| crystal | case | method | remark | H − H(AbA BcB) [meV per unit cell] | interlayer gap Δz between the interfacial atomic planes [Å] | electrostatic potential difference (vacuum above minus vacuum below) [mV] |
|---|---|---|---|---|---|---|
| bilayer of MoSSe (S-Mo-Se from the bottom) on MoSSe (Se-Mo-S from the bottom) with its upper layer shifted 5/12 of the cell's long diagonal from AbA AbA stacking | under a vertical pressure of 1 GPa, sites lettered from the bottom, anions in capitals, AbA BcB is at 1/3 | r2SCAN+rVV10 | not checked against measurements | 12.30 | 3.005 | -53.5 |
| bilayer of WSSe (S-W-Se from the bottom) on WSSe (Se-W-S from the bottom) with its upper layer shifted 1/6 of the cell's long diagonal from AbA AbA stacking | under a vertical pressure of 1 GPa, sites lettered from the bottom, anions in capitals, AbA BcB is at 1/3 | r2SCAN+rVV10 | not checked against measurements | 65.10 | 3.314 | -14.3 |